Calculated properties

DFT-r2SCAN predicts that the (11-3) surface of Rb2Cd2O3 (P21/c) has a surface energy of 0.51 J/m². DFT-r2SCAN gives the (201) surface of Ni3O4 (Cmmm) a surface energy of 1.18 J/m². r2SCAN+rVV10 predicts that the (10-2) face of KV2Te3 (potassium vanadium telluride) (P21/m) has a surface energy of 0.65 J/m². r2SCAN+rVV10 gives the (101) face of ScAsTe (Pnma) a surface energy of 0.72 J/m². DFT-r2SCAN gives the (310) face of Ta-Mo-Be compound Ta2MoBe2 (P4/mbm) a surface energy of 3.16 J/m². DFT-r2SCAN gives the (111) face of La-Zn-Ga compound La2Zn3Ga5 (P-4m2) a surface energy of 1.09 J/m². DFT-r2SCAN gives the (100) surface of DyS (Fm-3m) a surface energy of 0.67 J/m². DFT-r2SCAN predicts that the (100) face of Co-Al compound Co6Al19 (C2/m) (spin-unpolarized) has a surface energy of 1.39 J/m². DFT-r2SCAN predicts that the (110) face of Pa-Os compound PaOs (Pm-3m) has a surface energy of 1.05 J/m². DFT-r2SCAN gives the (02-21) face of Mg-Zr-Ni compound MgZr3Ni8 (R3m) (spin-unpolarized) a surface energy of 2.19 J/m². DFT-r2SCAN predicts that the (20-1) surface of Y4Al2O9 (P21/c) has a surface energy of 1.34 J/m². DFT-r2SCAN predicts that the (21-30) surface of NbCoRu (P63/mmc) has a surface energy of 2.62 J/m².